Computed values

crystal & symmetry & theory & result \\
\hline
tetragonal Ti-Nb-Al compound TiNb$_2$Al$_2$ & P4/mbm & r2SCAN & interband contribution to ε$_2$ at 3 eV 15; interband contribution to ε$_2$ at 5 eV 9.6 \\
monoclinic Pd-Au-Ga compound Pd$_2$AuGa$_8$ & C2/m & r2SCAN & interband contribution to ε$_2$ at 3 eV 16; interband contribution to ε$_2$ at 5 eV 6.0 \\
Zr4Ga2CN & P-3m1 & r2SCAN & interband contribution to ε$_2$ at 3 eV 12; interband contribution to ε$_2$ at 5 eV 8.4 \\
rhombohedral Li-Ir-Ga compound Li$_3$Ir$_2$Ga$_3$ & R3m & r2SCAN & interband contribution to ε$_2$ at 0.5 eV 127; interband contribution to ε$_2$ at 0.75 eV 55; interband contribution to ε$_2$ at 1 eV 33; interband contribution to ε$_2$ at 1.25 eV 25; interband contribution to ε$_2$ at 1.5 eV 17; interband contribution to ε$_2$ at 2 eV 11 \\
TaRuOsAl & F-43m & r2SCAN & interband contribution to ε$_2$ at 3 eV 26; interband contribution to ε$_2$ at 5 eV 15 \\
monoclinic La-Ir-Al compound La$_2$Ir$_2$Al$_3$ & C2/m & r2SCAN & interband contribution to ε$_2$ at 3 eV 14; interband contribution to ε$_2$ at 5 eV 7.6 \\
cubic Hf-Fe-Au compound HfFe$_4$Au & F$\bar{4}$3m & r2SCAN & interband contribution to ε$_2$ at 0.5 eV 51; interband contribution to ε$_2$ at 0.75 eV 79; interband contribution to ε$_2$ at 1 eV 54; interband contribution to ε$_2$ at 1.25 eV 33; interband contribution to ε$_2$ at 1.5 eV 36; interband contribution to ε$_2$ at 2 eV 25 \\
orthorhombic ordered YIn$_{0.5}$Ga$_{1.5}$ & Fmmm & r2SCAN & interband contribution to ε$_2$ at 0.5 eV 14; interband contribution to ε$_2$ at 0.75 eV 9.3; interband contribution to ε$_2$ at 1 eV 7.9; interband contribution to ε$_2$ at 1.25 eV 12; interband contribution to ε$_2$ at 1.5 eV 19; interband contribution to ε$_2$ at 2 eV 17 \\
tetragonal cesium tetrachlorochromate(II) & I4/mmm & r2SCAN+U+rVV10 & interband contribution to ε$_2$ at 0.5 eV 0.01; interband contribution to ε$_2$ at 0.75 eV 1.0; interband contribution to ε$_2$ at 1 eV 1.3; interband contribution to ε$_2$ at 1.25 eV 1.5; interband contribution to ε$_2$ at 1.5 eV 0.95; interband contribution to ε$_2$ at 2 eV 0.03 \\
hexagonal Y-Ni-Zn compound YNiZn$_4$ & P$\bar{6}$m2 & r2SCAN & interband contribution to ε$_2$ at 3 eV 13; interband contribution to ε$_2$ at 5 eV 8.8 \\
hexagonal Sc-Mg-In compound ScMgIn & P$\bar{6}$2m & r2SCAN & interband contribution to ε$_2$ at 0.5 eV 26; interband contribution to ε$_2$ at 0.75 eV 46; interband contribution to ε$_2$ at 1 eV 46; interband contribution to ε$_2$ at 1.25 eV 39; interband contribution to ε$_2$ at 1.5 eV 37; interband contribution to ε$_2$ at 2 eV 22 \\
tetragonal Mg-In-Sn compound MgIn$_8$Sn$_2$ & P4/mmm & r2SCAN & interband contribution to ε$_2$ at 3 eV 5.3; interband contribution to ε$_2$ at 5 eV 1.1 \\
orthorhombic Ca-Mg-Cu compound CaMg$_4$Cu$_2$ & Cmmm & r2SCAN & interband contribution to ε$_2$ at 0.5 eV 101; interband contribution to ε$_2$ at 0.75 eV 47; interband contribution to ε$_2$ at 1 eV 24; interband contribution to ε$_2$ at 1.25 eV 18; interband contribution to ε$_2$ at 1.5 eV 11; interband contribution to ε$_2$ at 2 eV 7.6 \\
hexagonal Cu-Hf-Ga compound Cu$_2$HfGa & P6$_3$/mmc & r2SCAN & interband contribution to ε$_2$ at 0.5 eV 15; interband contribution to ε$_2$ at 0.75 eV 17; interband contribution to ε$_2$ at 1 eV 16; interband contribution to ε$_2$ at 1.25 eV 19; interband contribution to ε$_2$ at 1.5 eV 22; interband contribution to ε$_2$ at 2 eV 22 \\
orthorhombic Sc$_2$TiNiCu$_2$Al$_3$ & Amm2 & r2SCAN & interband contribution to ε$_2$ at 0.5 eV 35; interband contribution to ε$_2$ at 0.75 eV 35; interband contribution to ε$_2$ at 1 eV 37; interband contribution to ε$_2$ at 1.25 eV 37; interband contribution to ε$_2$ at 1.5 eV 31; interband contribution to ε$_2$ at 2 eV 22 \\
tetragonal Cu-Au-Ga compound Cu$_{12}$AuGa$_3$ & P4/mmm & r2SCAN & interband contribution to ε$_2$ at 0.5 eV 100; interband contribution to ε$_2$ at 0.75 eV 41; interband contribution to ε$_2$ at 1 eV 25; interband contribution to ε$_2$ at 1.25 eV 14; interband contribution to ε$_2$ at 1.5 eV 8.6; interband contribution to ε$_2$ at 2 eV 7.1 \\
orthorhombic La$_3$Ni$_2$Cu$_2$Si$_4$ (lanthanum nickel copper silicide) & Immm & r2SCAN & interband contribution to ε$_2$ at 3 eV 12; interband contribution to ε$_2$ at 5 eV 8.6 \\
Pd3In2S2 & R-3m & r2SCAN & interband contribution to ε$_2$ at 0.5 eV 89; interband contribution to ε$_2$ at 0.75 eV 41; interband contribution to ε$_2$ at 1 eV 19; interband contribution to ε$_2$ at 1.25 eV 14; interband contribution to ε$_2$ at 1.5 eV 11; interband contribution to ε$_2$ at 2 eV 10 \\
tetragonal V-Fe-Co compound VFeCo$_2$ & P4/mmm & r2SCAN & interband contribution to ε$_2$ at 0.5 eV 23; interband contribution to ε$_2$ at 0.75 eV 26; interband contribution to ε$_2$ at 1 eV 28; interband contribution to ε$_2$ at 1.25 eV 39; interband contribution to ε$_2$ at 1.5 eV 42; interband contribution to ε$_2$ at 2 eV 43 \\
tetragonal Mn-Fe-Co compound Mn$_5$FeCo$_4$ & P4/mmm & r2SCAN & interband contribution to ε$_2$ at 0.5 eV 96; interband contribution to ε$_2$ at 0.75 eV 56; interband contribution to ε$_2$ at 1 eV 37; interband contribution to ε$_2$ at 1.25 eV 26; interband contribution to ε$_2$ at 1.5 eV 21; interband contribution to ε$_2$ at 2 eV 17 \\
MgPtCuAu & Pmmm & r2SCAN & interband contribution to ε$_2$ at 0.5 eV 51; interband contribution to ε$_2$ at 0.75 eV 38; interband contribution to ε$_2$ at 1 eV 39; interband contribution to ε$_2$ at 1.25 eV 37; interband contribution to ε$_2$ at 1.5 eV 29; interband contribution to ε$_2$ at 2 eV 19 \\
RhPd4Cu5 & P4/mmm & r2SCAN & interband contribution to ε$_2$ at 0.5 eV 58; interband contribution to ε$_2$ at 0.75 eV 37; interband contribution to ε$_2$ at 1 eV 28; interband contribution to ε$_2$ at 1.25 eV 25; interband contribution to ε$_2$ at 1.5 eV 25; interband contribution to ε$_2$ at 2 eV 20 \\
tetragonal W-Mo compound WMo$_8$ & I4/mmm & r2SCAN & interband contribution to ε$_2$ at 0.5 eV 15; interband contribution to ε$_2$ at 0.75 eV 19; interband contribution to ε$_2$ at 1 eV 20; interband contribution to ε$_2$ at 1.25 eV 18; interband contribution to ε$_2$ at 1.5 eV 21; interband contribution to ε$_2$ at 2 eV 30 \\
tetragonal HfZr$_2$P$_2$ (hafnium zirconium phosphide) & P4/mbm & r2SCAN & interband contribution to ε$_2$ at 0.5 eV 62; interband contribution to ε$_2$ at 0.75 eV 51; interband contribution to ε$_2$ at 1 eV 46; interband contribution to ε$_2$ at 1.25 eV 36; interband contribution to ε$_2$ at 1.5 eV 26; interband contribution to ε$_2$ at 2 eV 15 \\